Calculated properties

CaCo2O4 (Pnma), interstitial O, in the growth that favours it most by r2SCAN with HSE06 band edges (remark: further charges may be stable) -> formation energy with Fermi level in mid gap 3.70 eV
Zn₂SeS (R3m, #160), substitutional F impurity at the Se site, growth conditions giving the lowest defect formation energy by r2SCAN with HSE06 band edges -> formation energy with Fermi level in mid gap 0.97 eV
SrSeO₃ (Pnma, #62), (011) facet, terminated by O over Sr, from the bulk band edges by DFT (r2SCAN) -> ionization potential 6.25 eV
SrSnSiS₄ (P2₁/m, #11), (001) facet, terminated by Sn over S, from the bulk band edges by DFT (r2SCAN) -> electron affinity 3.02 eV
Na₂Sn(OH)₆ (R3̄, #148) by r2SCAN+rVV10 -> layer ionisation energy 6.30 eV, layer electron affinity 1.56 eV, layer thickness between outermost nuclei 3.70 Å, layer strain when freed -0.9 %, layer spacing in the crystal 4.64 Å, shortest contact between layers 2.13 Å
BaGa₂Se₄ (Cccm, #66), antisite Se on the Ga sublattice, growth conditions giving the lowest defect formation energy by r2SCAN+rVV10 with HSE06 band edges -> formation energy with Fermi level in mid gap 1.58 eV
YMnAlO₅ (Pbam, #55), (101) facet, terminated by half a plane of O over half a plane of Al, half a plane of Al, YO₄, half a plane of O and 2 Mn by r2SCAN+U -> filled surface states above valence top 0.80 eV, empty surface states below conduction bottom 0.75 eV, tensile surface stress averaged over directions 1.2 N/m
β-Ga2O3 (C2/m), F on O's site next to Ge on Ga's site by hybrid DFT (HSE06) (remark: shallow levels aren't counted) -> highest stable charge 2 e, lowest stable charge 0 e
Ho(TeO₃)Cl (Pnma, #62), (101) facet, terminated by O over Te and Cl, from the bulk band edges by DFT (r2SCAN) (remark: 4f levels left out) -> ionization potential 7.56 eV
HfO2 (Pca21), Mg on Hf's site next to Zr on Hf's site by hybrid DFT (HSE06) (remark: the host may rearrange around Mg_Hf–Zr_Hf(+1); the host may rearrange around Mg_Hf(+1)) -> binding energy (positive if they attract) (Mg_Hf(+1) + Zr_Hf(0) → Mg_Hf–Zr_Hf(+1)) 0.48 eV
α-Al₂O₃, substitutional Ca impurity at the Al site paired with a substitutional N impurity at the O site by DFT (r2SCAN) (remark: the host may rearrange around Ca_Al–N_O(+2)) -> transition level above valence band (+2/0) 1.12 eV
AgGaP₂Se₆ (P3̄1c, #163), substitutional Cl impurity at the Se site by r2SCAN+rVV10 with HSE06 band edges (remark: further charges may be stable) -> transition level above valence band (+1/-1) 0.89 eV, transition level below conduction band (+1/-1) 0.47 eV
CdSe (P6₃mc, #186), substitutional N impurity at the Se site, 2b position, (x, y, z) = (1/3, 2/3, 0.44), growth chemical potentials giving the defect its lowest E_form by r2SCAN+rVV10 with HSE06 band edges -> formation energy with Fermi level at valence band top (charge -1) 3.75 eV
1T-ZrS₂ (P3̄m1, #164), H at an interstitial site, growth conditions giving the lowest defect formation energy by r2SCAN+rVV10 with HSE06 band edges (remark: further charges may be stable) -> formation energy with Fermi level at valence band top (charge +1) -0.05 eV, formation energy with Fermi level at valence band top (charge -1) 3.07 eV
LiSrP (P63/mmc), (0001) surface, ending in half a plane of Sr over LiP, from the bulk band edges by DFT (r2SCAN) (remark: The ionisation energy lies outside the usual range, so it may be wrong) -> ionization potential 1.59 eV
Cu₂HgSiTe₃Se (Cm, #8), substitutional Cr impurity at the Cu site by r2SCAN+rVV10 with HSE06 band edges (remark: further charges may be stable) -> transition level above valence band (+1/0) 0.48 eV, transition level below conduction band (+1/0) 0.22 eV
orthorhombic Ru₂Si₃, Ru monovacancy, 4c lattice site at (0, 0.04, 0.25) in reduced coordinates by r2SCAN with HSE06 band edges (remark: further charges may be stable) -> transition level above valence band (+2/0) 0.61 eV, transition level below conduction band (+2/0) 0.48 eV, transition level above valence band (0/-2) 0.62 eV, transition level below conduction band (0/-2) 0.47 eV
LaGaOS₂ (Pbcm, #57), antisite O on the S sublattice, Wyckoff position 4d (0.34, 0.51, 0.25) by r2SCAN with HSE06 band edges -> zero phonon line (hole capture at charge -2) 2.28 eV, relaxation energy (hole capture at charge -2) 1.42 eV, emission peak if radiative (hole capture at charge -2) 0.87 eV, emission width at 300 K (hole capture at charge -2) 0.66 eV
Sr₂ZnPdO₅ (Cmc2₁, #36), substitutional La impurity at the Sr site, Wyckoff position 4a (0, 0.13, 0.37) by hybrid DFT (HSE06) (remark: further charges may be stable) -> transition level above valence band (+1/0) 1.31 eV, transition level below conduction band (+1/0) 0.61 eV
LaFe₂Al₈ (Pbam, #55), (110) facet, terminated by half a plane of Al over Al by DFT (r2SCAN) -> work function 4.01 eV
BaNiO2 (Cmcm), Ba vacancy, in the growth that favours it most by r2SCAN with HSE06 band edges (remark: further charges may be stable) -> formation energy with Fermi level in mid gap 0.40 eV
Ti₄CoBi₂ (I4/mcm, #140), (110) facet, terminated by 2 Ti over Bi and, on the other side, terminated by 2 Bi over 2 Ti by DFT (r2SCAN) -> mean surface energy 0.94 J/m², mean tensile surface stress averaged over directions 0.8 N/m
Lu2WO6 (P2/c), W on Lu's site, site 4g at 0.3 0.32 0.92 by hybrid DFT (HSE06) (remark: further charges may be stable) -> transition level above valence band (+3/+2) 3.11 eV, transition level below conduction band (+3/+2) 1.60 eV, transition level above valence band (+2/+1) 3.33 eV, transition level below conduction band (+2/+1) 1.38 eV, transition level above valence band (+1/0) 3.88 eV, transition level below conduction band (+1/0) 0.83 eV
C₁₀H₈Er₂N₄O₁₄S (C2/c, #15) by r2SCAN+rVV10 -> layer thickness between outermost nuclei 10.92 Å, layer spacing in the crystal 9.89 Å, shortest contact between layers 1.65 Å